DFT results

At the LAK on r²SCAN geometries level, an O atom (bonded to 1 Ga and 3 Zn; 3.30 Å from the defect) at an O vacancy holding one H (charge -1; as H on metal; the missing O was bonded to 1 In, 2 Ga and 1 Zn; nearest metals Zn at 1.6 Å, Ga at 2.0 Å, Ga at 2.1 Å, In at 2.5 Å and Ga at 2.9 Å) in amorphous 2:3:1 indium-gallium-zinc oxide (remark: such values missed their lab check; a learned potential made the glass; it may ionize in a larger cell; metals trap two of the electrons, and in HSE06 such forms are almost never as stable as charge +1) shows a quadrupole coupling C_Q of ¹⁷O of -2.66 MHz.

At the HSE06 on r²SCAN geometries level, an O atom (bonded to 1 Ga and 3 Zn; 3.10 Å from the defect) at an O vacancy holding one H (charge +1; as H on metal; the missing O was bonded to 1 Ga and 3 Zn; nearest metals Ga at 1.9 Å, Zn at 2.0 Å, Zn at 2.5 Å, Zn at 2.6 Å and Zn at 3.5 Å) in gallium zinc oxide (amorphous, 1 Ga per 2 Zn) (remark: such values missed their lab check; a learned potential made the glass) shows a quadrupole coupling C_Q of ¹⁷O of -3.07 MHz.

At the DFT (r2SCAN) level, an O atom (bonded to 1 In, 1 Ga and 1 Zn; 3.91 Å from the defect) at interstitial H (charge +1; as a hydroxyl; nearest metals Zn at 2.5 Å, In at 2.6 Å, In at 2.6 Å, In at 3.3 Å and Zn at 3.4 Å) in amorphous 4:1:1 indium-gallium-zinc oxide (remark: such values missed their lab check; a learned potential made the glass) shows a quadrupole coupling C_Q of ¹⁷O of 4.57 MHz and a field-gradient asymmetry η of 0.73.

At the DFT (r2SCAN) level, an O atom (neighbours Ga at 1.87 Å (which has 5 O), Ga at 1.90 Å (3 O), Ga at 1.91 Å (3 O); 2.25 Å from the defect) at an O vacancy with one H 2.8 Å away (charge -1; as H on metal; the missing O was bonded to 3 Ga; the metals nearest to the vacant site are Ga at 1.5 Å, Ga at 1.6 Å, Ga at 2.3 Å, Ga at 2.9 Å and Ga at 3.1 Å) in gallium zinc oxide (amorphous, 5 Ga per 1 Zn) (remark: such values missed their lab check; a learned potential made the glass; metals trap two of the electrons) shows a quadrupole coupling C_Q of ¹⁷O of 3.94 MHz and a field-gradient asymmetry η of 0.11.